Simulation summary

Crystal & Space group & Method & Result \\
\hline
Sr₂PdCu₄Sb₃ & P-4m2, tetragonal & r2SCAN meta-GGA & Sb 5p PDOS per atom integrated over occupied states 4.3; mean energy of the filled antimony 5p states measured from the Fermi level -3.13 eV \\
BaLaAgTeS₂ & Cmcm, orthorhombic & r²SCAN+rVV10 & Ag 4d PDOS per atom integrated over occupied states 9.8; barycentre of the filled part of the Ag 4d band referenced to the valence band edge Ev -4.10 eV; Ba 5p PDOS per atom integrated over occupied states 6.0; barycentre of the filled part of the Ba 5p band referenced to the valence band edge Ev -13.13 eV; La 5d PDOS per atom integrated over occupied states 1.8; La 4f PDOS per atom integrated over occupied states 0.2 \\
SrCe2PuAs4 & P2/m & r²SCAN+rVV10 & As 4s PDOS per atom integrated over occupied states 1.5; mean energy of the filled arsenic 4s states measured from the Fermi level -9.89 eV; As 4p PDOS per atom integrated over occupied states 3.9; mean energy of the filled arsenic 4p states measured from the Fermi level -1.86 eV \\
Nb14RhGa & Cmmm & r2SCAN meta-GGA & Ga 4p PDOS per atom integrated over occupied states 2.4; mean energy of the filled gallium 4p states measured from the Fermi level -2.82 eV \\